HSE06 ΔSCF on r2SCAN geometries predicts that an O atom (neighbours Zn at 2.03 Å (which has 3 O), In at 2.15 Å (5 O), Zn at 2.16 Å (4 O), In at 2.26 Å (5 O); 2.55 Å from the defect) at an O vacancy holding one H (charge -1; as H on metal; the missing O was bonded to 1 In and 3 Zn; nearest metals Zn at 1.7 Å, Zn at 1.9 Å, In at 2.0 Å, Zn at 2.1 Å and Zn at 3.3 Å) in amorphous indium gallium zinc oxide with an atomic ratio of In:Ga:Zn = 3:1:2 (remark: not checked against measurements; a learned potential made the glass; it may ionize in a larger cell; metals trap two of the electrons, and in HSE06 such forms are almost never as stable as charge +1; without the cell's charged background, about 0.2 eV higher per unit of positive charge) has a core-electron binding energy shift ΔCEBE of O 1s from the O mean in the defect-free film of -0.34 eV.